Simulation summary

[r2SCAN] WSi2 (I4/mmm), C11b structure, under a constant hydrostatic tension of 2 GPa, in tension along [100], other stresses relaxed, stress and strain counted from the hydrostatic state: distance between the Si-Si neighbours that the load stretches most (at 12.5% tensile strain) = 2.742 Å
[r2SCAN] elemental silicon (Fd-3m), stretched along [111] with all other stress components relaxed to a constant 2 GPa hydrostatic tension, stress and strain in excess of their hydrostatic values: distance between the Si-Si neighbours that the load stretches most (at 12.5% tensile strain) = 2.631 Å, distance between the Si-Si neighbours that the load stretches most (at 15% tensile strain) = 2.703 Å, distance between the Si-Si neighbours that the load stretches most (at 17.5% tensile strain) = 2.784 Å, distance between the Si-Si neighbours that the load stretches most (at 20% tensile strain) = 2.871 Å
[r2SCAN] moly disilicide (I4/mmm), C11b crystal, stretched in the [100] direction, cell otherwise free to relax: distance between the Si-Si neighbours that the load stretches most (at 0% tensile strain) = 2.628 Å, distance between the Si-Si neighbours that the load stretches most (at 1% tensile strain) = 2.635 Å, distance between the Si-Si neighbours that the load stretches most (at 2.5% tensile strain) = 2.646 Å, distance between the Si-Si neighbours that the load stretches most (at 5% tensile strain) = 2.666 Å, distance between the Si-Si neighbours that the load stretches most (at 7.5% tensile strain) = 2.686 Å, distance between the Si-Si neighbours that the load stretches most (at 10% tensile strain) = 2.708 Å
[r2SCAN] CoSi2 (Fm-3m), fluorite-type structure, under a constant hydrostatic pressure of 4 GPa, in tension along [100], other stresses relaxed, stress and strain counted from the hydrostatic state (remark: run without spin, though a magnetic state lies lower at the highest stress; past the first instability in r2SCAN): distance between the Si-Si neighbours that the load stretches most (at 60% tensile strain) = 4.223 Å, distance between the Si-Si neighbours that the load stretches most (at 62.5% tensile strain) = 4.289 Å, distance between the Si-Si neighbours that the load stretches most (at 65% tensile strain) = 4.355 Å, distance between the Si-Si neighbours that the load stretches most (at 67.5% tensile strain) = 4.421 Å